Simulation summary

gaseous PH2(OH) (name: hydroxyphosphine) was studied in G0W0@ωB97X-D3(BJ)//ωB97X-D3(BJ), where its binding energy of the occupied level numbered 1 from the HOMO, degenerate sets counted once equals 10.1 eV, its binding energy of the occupied level numbered 2 from the HOMO, degenerate sets counted once equals 11.9 eV, its binding energy of the occupied level numbered 3 from the HOMO, degenerate sets counted once equals 14.8 eV, its binding energy of the occupied level numbered 4 from the HOMO, degenerate sets counted once equals 14.8 eV and its binding energy of the occupied level numbered 5 from the HOMO, degenerate sets counted once equals 16.9 eV.